{"formula": "amorphous InGaZnO_x (In/Ga/Zn molar ratio 5/1/3)", "case": "In atom (neighbours O at 2.11, 2.20, 2.22, 2.25 and 2.32 Å; H at 1.89 Å; nearest metal In at 3.12 Å; 1.89 Å from the defect) at an O vacancy holding two H (charge +2; as one H on metal and a hydroxyl; the missing O was bonded to 3 In and 1 Zn; nearest metals In at 2.0 Å, In at 2.5 Å, In at 2.6 Å, Zn at 2.6 Å and In at 3.6 Å)", "xc": "r²SCAN", "remark": "such values missed their lab check, which had only other elements; a learned potential made the glass", "C_Q(¹¹⁵In) [MHz]": -194, "electric-field-gradient (EFG) asymmetry η": 0.50}
{"formula": "Si3N4 (trisilicon tetranitride)", "case": "struck N lattice atom, β-Si3N4 structure, on a threefold axis, bonded to 3 Si, 182-atom cell at 0 K, kicked about 3° off [-1010], 50° from pointing at a bonded neighbour, on a line that passes 1.3 Å from the Si atom 1.1 Å ahead, one trajectory after a recoil of 14.3 eV", "xc": "r2SCAN molecular dynamics", "ΔE_pot at 2.43 fs (relative to the pristine crystal) [eV]": 1.73, "ΔE_pot at 4.18 fs (relative to the pristine crystal) [eV]": 3.99, "ΔE_pot at 5.13 fs (relative to the pristine crystal) [eV]": 5.08, "ΔE_pot at 8.36 fs (relative to the pristine crystal) [eV]": 7.02, "ΔE_pot at 12.24 fs (relative to the pristine crystal) [eV]": 8.43, "ΔE_pot at 17.06 fs (relative to the pristine crystal) [eV]": 9.50}
{"formula": "Si-terminated HfSi(210) (lattice constants b < c < a) with adsorbed SiHN(CH3)2", "xc": "RPBE//rev-vdW-DF2", "remark": "the same calculation in rev-vdW-DF2 missed its lab check", "formation energy relative to CH4(g), NH3(g), SiH4(g) and H2(g) [eV]": 1.60}
{"formula": "amorphous InGaZnO_x (In/Ga/Zn molar ratio 3/1/1)", "case": "In atom (bonded to 5 O; 3.67 Å from the defect) at an O vacancy holding two H (charge 0; as two H on metals; the missing O was bonded to 3 In and 1 Ga; nearest metals Ga at 1.8 Å, In at 2.3 Å, In at 2.7 Å, In at 2.7 Å and In at 3.4 Å)", "xc": "r²SCAN", "remark": "not checked against measurements; a learned potential made the glass; with the core hole its sign may differ", "initial-state In 1s core-level binding energy shift relative to the In average in the defect-free film [eV]": 0.22, "initial-state contribution to the In 1s binding energy shift, referenced to the same atom with no defect present [eV]": 0.10}
{"formula": "bixbyite diindium trioxide", "case": "Cl_O, charge +1, no free-carrier scattering, 1e20 defects/cm³", "xc": "HSE06 (partly with r2SCAN force constants) + T-matrix and Boltzmann transport", "remark": "the same calculation in r2SCAN missed its lab check on dopants that give free carriers; the defect's scattering is probably a little low", "average rate of phonon scattering by defects at 0.5 THz [ns⁻¹]": 0.018, "average rate of phonon scattering by defects at 1 THz [ns⁻¹]": 0.31, "average rate of phonon scattering by defects at 1.5 THz [ns⁻¹]": 2.0, "average rate of phonon scattering by defects at 2 THz [ns⁻¹]": 12, "average rate of phonon scattering by defects at 3 THz [ns⁻¹]": 50, "average rate of phonon scattering by defects at 4 THz [ns⁻¹]": 47}
{"formula": "O vacancy in Ru(0001)/a-SiO2/Ru(0001) with Δn_O = +1.1 nm⁻²", "case": "6.0 Å from the electrode's outer plane at interface 1, in the amorphous SiO2, at a site bonded to 2 Si, 10.5×10¹³ per cm²", "xc": "LAK", "remark": "one site in one model; not checked against measurements", "E_f at the electrode's E_F (O2 molecule reference) [eV]": 5.02, "oxygen scavenging energy of this site, with the O ending as an interstitial in the electrode interior (negative = favorable) [eV]": 5.89, "ΔE(O: this site → nearer interface), negative if favorable [eV]": 1.95}
{"formula": "hydroxylated α-Al2O3(0001) surface with 15.3 bridging OH groups per nm²", "case": "band of the O-H stretch of OH bonded to two Al (the lower in wavenumber of 2 such; one mode per cell) at the reacting site before the step O-H* + MoCl5 → O-MoCl4* + HCl, 1.4 nm² cell", "xc": "PBEsol", "mean internuclear distance r of the bonds taking part in the stretch [Å]": 0.973}
{"formula": "diffusion of the pair of substitutional Cl and a vacancy on Ni sites along the Σ3 (111)[1-10] symmetric tilt grain boundary in CsCl-type NiAl", "xc": "r²SCAN", "remark": "not checked against measurements", "point-defect segregation energy from bulk NiAl (negative if exothermic) [eV]": -2.40}
{"formula": "Ni2Si (dinickel silicide)", "sg": "Pnma, no. 62", "case": "substitutional Ni on the Si sublattice paired with a single Si vacancy", "xc": "PBEsol + transition-state theory with r2SCAN vibrations", "remark": "the same calculation in r2SCAN missed its lab check on diffusion in compounds; a lower path may exist", "log₁₀ of the defect's own diffusivity parallel to c (cm²/s, not multiplied by defect concentration) at 300 °C": -22.3}
{"formula": "*CH2C(O)CHC(CH2)O + *O → *CH2C(O)CHC(CH)O + *OH on Mo(111)", "xc": "rev-vdW-DF2", "remark": "not checked against measurements", "ΔE of reaction with adsorbates at infinite separation [eV]": 0.64}
{"formula": "bare a-InGaZnO4", "case": "C atom (bonded to 3 H and N; one of 4 alike) of intact adsorbed SiMe2(NMe2)2, coverage 0.86 per nm²", "xc": "HSE06 ΔSCF on r2SCAN+rVV10 geometries", "remark": "not checked against measurements; one small patch, and a learned potential made the glass", "C 1s XPS chemical shift vs. C bonded to 3 H and one N in gas-phase BDMADMS [eV]": 1.01}
{"formula": "monoclinic HfO2", "sg": "P21/c", "case": "C on O's site next to Sn on Hf's site, charge +2, at a 3-fold site of O, C1 symmetry, local vibrational mode: the 2nd highest of 3", "xc": "PBEsol at r2SCAN's lattice", "remark": "its lab check passed, but had no case like this", "harmonic wavenumber [cm-1]": 942}
{"formula": "H-decorated O vacancy near the interface of amorphous Al2O3 on amorphous InGa3Zn2O8", "case": "4.9 Å into the amorphous InGa3Zn2O8 from interface 1", "xc": "HISS", "remark": "one site in one model; a lower structure may be missing; the passivant doesn't stay bonded at the defect; not checked against measurements", "energy released on binding a free H atom, with the defect in charge state +2 both before and after [eV]": 2.53}
{"formula": "substitutional S atom in the top layer of W(110)", "case": "S relaxes off the site", "xc": "rev-vdW-DF2", "remark": "metastable, as the impurity lies lower away from the site", "signed vertical distance of S above the clean slab's top atoms [Å]": 1.23, "S displacement from the ideal lattice site [Å]": 1.72, "nearest S–W separation [Å]": 2.40, "QTAIM charge of S [e]": -0.84, "largest atomic displacement in the host lattice [Å]": 0.10}
{"formula": "RuCp2 adsorbed on Ru(0001) precovered with 10.1 O per nm²", "case": "1.59 nm² cell", "xc": "rev-vdW-DF2", "remark": "this method missed its lab check on clean surfaces; includes a transfer of charge that depends on the cell, and is probably overstated", "adsorption energy (negative values indicate binding) [eV]": -0.85}
{"formula": "GaN (gallium mononitride)", "case": "Cd_Ga, charge -1, no free-carrier scattering, 1e20 defects/cm³", "xc": "HSE06 (partly with r2SCAN force constants) + T-matrix and Boltzmann transport", "remark": "the same calculation in r2SCAN missed its lab check on dopants that give free carriers; the defect's scattering is probably a little low", "avg. phonon-defect scattering rate (ΔIFC only, f = 1 THz) [ns⁻¹]": 0.038, "avg. phonon-defect scattering rate (ΔIFC only, f = 1.5 THz) [ns⁻¹]": 0.20, "avg. phonon-defect scattering rate (ΔIFC only, f = 2 THz) [ns⁻¹]": 0.72, "avg. phonon-defect scattering rate (ΔIFC only, f = 3 THz) [ns⁻¹]": 7.9, "avg. phonon-defect scattering rate (ΔIFC only, f = 4 THz) [ns⁻¹]": 80, "avg. phonon-defect scattering rate (ΔIFC only, f = 6 THz) [ns⁻¹]": 35}
{"formula": "Pd2In3", "sg": "P-3m1", "case": "averaged over orientations, single crystal with fully diffuse surfaces", "xc": "PBEsol + a Boltzmann size-effect model", "remark": "not checked against measurements; its bulk resistivity comes from a calculation that missed its lab check", "resistivity at 295 K for a film thickness of 5 nm [μΩ-cm]": 23.3, "resistivity at 295 K for a film thickness of 10 nm [μΩ-cm]": 16.7, "resistivity at 295 K for a film thickness of 20 nm [μΩ-cm]": 13.0, "resistivity at 295 K for a film thickness of 50 nm [μΩ-cm]": 10.7}
{"formula": "ionizing collision of an electron with a free MoBr(CO)4 molecule producing Mo(CO)4 + Br⁺ + 2e", "xc": "ωB97M-V//ωB97X-D3(BJ)", "remark": "not checked against measurements", "thermochemical onset at 0 K [eV]": 14.35}
{"formula": "gaseous InMe(OEt)", "case": "name: ethoxo(methyl)indium", "xc": "B2GP-PLYP-D3(BJ)//ωB97X-D3(BJ)", "remark": "not checked against measurements", "vertical ionisation energy (VIE) [eV]": 7.35, "adiabatic ionization energy [eV]": 6.38, "vertical electron affinity EA_v [eV]": 1.32, "EA (adiabatic) [eV]": 1.74, "vertical photodetachment energy of the anion [eV]": 2.05}
{"formula": "first intermediate in the aqueous cleavage of the Si-O bond of Si(CH2SiH3)(OH)2-OSiH3 (a cluster model of a low-k film or a silane's monolayer) by HF", "case": "3 further explicit waters, etchant at 1 mol/L, associative path; at this point: adduct", "xc": "ωB97M-V/SMD//B3LYP-D4", "Wiberg bond order between the central Si and the leaving O": 0.56, "IAO partial charge of the central Si [e]": 1.80, "IAO atomic charge on the departing O atom [e]": -1.05, "Wiberg bond order of the new Si–F bond": 0.42}
{"formula": "Mo_Si at the (211) twin boundary in C11b MoSi2", "case": "substituting for Si 0.7 Å from the boundary plane, one antisite atom per 0.85 nm²", "xc": "r²SCAN", "remark": "not checked against measurements", "energy change on moving the solute from a substitutional site in bulk MoSi2 to the segregation site [eV]": -2.00}
{"formula": "thermal-mode ALD of Mo3Si, step 1 Mo(C6H6)2, step 2 Si3H8, on the Si-terminated Mo3Si(110) growth surface", "case": "doses: 10 Pa for 2 s then 100 Pa for 10 s, with 5 s purges", "xc": "a mean-field microkinetic model on RPBE//rev-vdW-DF2 (worse than guessing on published processes)", "remark": "this model missed its lab check; the model has no sink for the precursor's carbon, so any that stays limits growth; no growth of Mo3Si; that may be false, as this functional puts deposition too far uphill", "net growth per cycle (GPC) of Mo at 100 °C [atoms/nm²]": 0.00, "net growth per cycle (GPC) of Si at 100 °C [atoms/nm²]": 0.00, "net growth per cycle (GPC) of Mo at 200 °C [atoms/nm²]": 0.00, "net growth per cycle (GPC) of Si at 200 °C [atoms/nm²]": 0.00, "net growth per cycle (GPC) of Mo at 300 °C [atoms/nm²]": 0.00, "net growth per cycle (GPC) of Si at 300 °C [atoms/nm²]": 0.00}
{"formula": "Me-amd adsorbed on Co/Si-terminated CoSi(100)", "case": "Me-amd: N,N'-dimethylacetamidinate", "xc": "r2SCAN+rVV10//rev-vdW-DF2", "remark": "the same calculation in rev-vdW-DF2 missed its lab check; the slab's lower magnetic state isn't used", "E_form (ref. CH4(g), NH3(g), H2(g)) [eV]": 2.80}
{"formula": "bilayer of α-In2Se3-type Ga2Se3 (fourfold side down) in AbBcA CaAbC stacking", "case": "sites lettered from the bottom, anions in capitals", "xc": "LDA", "remark": "not checked against measurements; rough, as the gap is nearly or fully closed", "VBM relative to the vacuum level above [eV]": -6.172, "E_C − E_vac,top [eV]": -6.104}